Computed values

Calculations on I41/a BaWO4(001) on Fd-3m CoCr2O4(100) with r2SCAN+rVV10 with HSE06 band edges yield a valence band lineup (film measured from the substrate) of -1.70 eV and a conduction band lineup (film measured from the substrate) of 0.662 eV.

With r2SCAN+rVV10, we obtain for I4/m Zr5Te4(100) on F-43m ZnTe(110) (remark: this method failed a lab check: work of separation) a work of separation per unit area of 0.253 J/m².

With r2SCAN+rVV10, we obtain for I4/mmm SrO2(001) on I41/amd In2S3(001) a work of separation per unit area of 0.416 J/m², a shortest distance across the interface of 2.83 Å and a dipole-induced potential shift at the interface of -0.548 eV.

Calculations on P4/mmm NbIr(101) on R-3c Ga2O3(01-12), fit 2 with r2SCAN+rVV10 with HSE06 band edges (remark: this method failed a lab check: a barrier's change between two metals on one substrate) yield an electron injection barrier of 0.885 eV and a hole injection barrier of 3.75 eV.

With r2SCAN+rVV10, we obtain for 2L-VIrTe4 an interfacial normal stiffness of 72.5 GPa/nm, an interlayer sliding stiffness of 23.6 GPa/nm and an interlayer distance between facing atomic planes of 2.70 Å.

Calculations on NiSb2(010) [Pnnm] deposited on MgAl2Se4(0001) [R-3m] with r2SCAN+rVV10 with HSE06 band edges (remark: this method failed a lab check: a barrier's change between two metals on one substrate) yield an electron injection barrier of 1.05 eV and a hole injection barrier of 0.910 eV.

With r2SCAN+rVV10, we obtain for Ca2AsI in R-3m a density of 3.85 g cm⁻³, an energy relative to competing phases of -42 meV/atom and an E_coh per atom of 3.89 eV/atom.

With r2SCAN+rVV10, we obtain for a Fe(111) [Im-3m]/BaO2H2(001) [P2_1/c] junction a shortest distance across the interface of 2.03 Å and a dipole-induced potential shift at the interface of 2.99 eV.

With r2SCAN+rVV10, we obtain for a MoO2(010) [P2_1/c]/MnPt(101) [P4/mmm] junction a work of separation per unit area of 1.46 J/m², a shortest distance across the interface of 1.95 Å and a V_CPD of 1.21 eV.

Calculations on the Cu(111)/BaWO4(001) (scheelite type) interface with r2SCAN+rVV10 with HSE06 band edges yield an electron injection barrier of 2.09 eV.

Calculations on I41md NbAs(103) on P6/mmm YCu5(10-10) with r2SCAN+rVV10 yield a work of separation per unit area of 2.40 J/m², a shortest distance across the interface of 2.22 Å and a V_CPD of 1.44 eV.

With r2SCAN+rVV10, we obtain for R-3m Pt2Te3(0001) on P212121 BaGeO3(001) (remark: this method failed a lab check: work of separation) a work of separation per unit area of 0.341 J/m².

Calculations on Ag(110) [Fm-3m] deposited on LaRhO3(100) [Pnma], coincidence cell 2 with r2SCAN+rVV10 with HSE06 band edges (remark: this method failed a lab check: a barrier's change between two metals on one substrate) yield an electron injection barrier of 0.979 eV and a hole injection barrier of 1.17 eV.

With r²SCAN, we obtain for YRh2Si2 in I4/mmm a r²SCAN work of adhesion Wad with MgO(001) of 0.81 J/m².

Calculations on V(110) on HfO2(101) (tetragonal zirconia structure) with r2SCAN+rVV10 with HSE06 band edges yield an electron injection barrier of 1.99 eV.

With HSE06 with spin–orbit coupling, we obtain for the interface of CdMgTe (75% Cd) with InSb, pseudomorphic on In0.75Al0.25Sb(110) a valence band lineup (first layer measured from the second layer) of -0.960 eV and a calculated band gap of the first layer of 1.66 eV.